Calculated properties

ligand redistribution RhCl(PF3)2(g) + Al(C2H5)3(g) → Rh(C2H5)(PF3)2(g) + Al(C2H5)2Cl(g) / ωB97X-D3(BJ) / Rh-C distance (new bond in the first product) 2.06 Å / Rh-C Mayer bond order (new bond in the first product) 0.81 / Hirshfeld charge on the Rh in the first product 0.04 e / Al-Cl distance (new bond in the second product) 2.11 Å / Al-Cl Mayer bond order (new bond in the second product) 1.14 / Hirshfeld charge on the Al in the second product 0.56 e
transition state of the gas-phase ligand exchange Rh(EtCp)(CO)2 + AlH3 → RhH(CO)2 + AlH2(EtCp), singlet path, step 2 of 2 / ωB97X-D3(BJ) / Rh-C distance (bond that the reaction breaks) 2.36 Å / Rh-C Mayer bond order (bond that the reaction breaks) 0.67 / Al-H distance (bond that the reaction breaks) 1.80 Å / Al-H Mayer bond order (bond that the reaction breaks) 0.40 / Rh-H distance (bond that the reaction forms) 1.69 Å / Rh-H Mayer bond order (bond that the reaction forms) 0.51